Computed values

With r²SCAN, we obtain for rhombohedral Ac3CmZr4O14 in R-3m a magnitude of the Cm spin magnetic moment with spin-orbit coupling of 6.13 μB and a net spin magnetic moment including spin–orbit interaction of 6.83 μB per formula unit.

Calculations on orthorhombic LiNpTiS4 in Imma with r²SCAN yield a magnitude of the Np spin magnetic moment with spin-orbit coupling of 3.17 μB, a magnitude of the Ti spin magnetic moment with spin-orbit coupling of 0.40 μB and a net spin magnetic moment including spin–orbit interaction of 3.87 μB per formula unit.

Calculations on rhombohedral Mn3Sb(PO4)6 in R3 with r2SCAN+U yield a magnitude of the Mn spin magnetic moment with spin-orbit coupling of 2.57 μB and a net spin magnetic moment including spin–orbit interaction of 2.00 μB per formula unit.

With r2SCAN+U, we obtain for orthorhombic Cd2PuO5 in Cmcm a magnitude of the Pu spin magnetic moment with spin-orbit coupling of 1.94 μB.